Computed values

compound; symmetry; theory; result
SrMg2PtGa; I4mm; r2SCAN; "mean Bader charge on strontium atoms 1.39 e; mean Bader charge on magnesium atoms 1.42 e; mean Bader charge on platinum atoms -2.63 e; mean Bader charge on gallium atoms -1.60 e"
tetragonal MgZrIr2; P4/mmm; r2SCAN; "mean Bader charge on magnesium atoms 1.62 e; mean Bader charge on zirconium atoms 1.76 e; mean Bader charge on iridium atoms -1.69 e"
orthorhombic YSc5Mg6; Immm; r2SCAN; "mean Bader charge on yttrium atoms 0.97 e; mean Bader charge on scandium atoms 0.93 e; mean Bader charge on magnesium atoms -0.94 e"
monoclinic Pd2AgSn8; C2/m; r2SCAN; "mean Bader charge on palladium atoms -0.75 e; mean Bader charge on silver atoms -0.25 e; mean Bader charge on tin atoms 0.22 e"
CuAgAu2; P4/mmm; r2SCAN; "mean Bader charge on copper atoms 0.35 e; mean Bader charge on silver atoms 0.19 e; mean Bader charge on gold atoms -0.27 e"
Ti2GeO6; P42/mnm; r2SCAN; "mean Bader charge on titanium atoms 2.39 e; mean Bader charge on germanium atoms 2.58 e; mean Bader charge on oxygen atoms -1.23 e"
orthorhombic Sc6Ag5Bi; Immm; r2SCAN; "mean Bader charge on scandium atoms 1.51 e; mean Bader charge on silver atoms -1.52 e; mean Bader charge on bismuth atoms -1.51 e"
orthorhombic potassium metaphosphate; Pnma; r2SCAN; "mean Bader charge on potassium atoms 0.90 e; mean Bader charge on phosphorus atoms 3.85 e; mean Bader charge on oxygen atoms -1.58 e"
orthorhombic Rb2Li3GaS4; Ibam; r2SCAN; "mean Bader charge on rubidium atoms 0.83 e; mean Bader charge on lithium atoms 0.88 e; mean Bader charge on gallium atoms 1.25 e; mean Bader charge on sulfur atoms -1.38 e"
monoclinic FeCo6Ga3; P21/m; r2SCAN; "mean Bader charge on iron atoms 0.34 e; mean Bader charge on cobalt atoms -0.18 e; mean Bader charge on gallium atoms 0.25 e"
NiAs-type molybdenum mononitride; -; r2SCAN; "mean Bader charge on molybdenum atoms 1.48 e; mean Bader charge on nitrogen atoms -1.48 e"
tetragonal AcBi2O4Br; P4/mmm; r2SCAN; "mean Bader charge on bismuth atoms 1.86 e; mean Bader charge on actinium atoms 2.29 e; mean Bader charge on oxygen atoms -1.32 e; mean Bader charge on bromine atoms -0.72 e"